Computed values

formula	space group	functional	density of states within about 0.4 eV of the Fermi level [states/eV per atom]
Si₂CGe	P4̄m2	PBEsol	0.139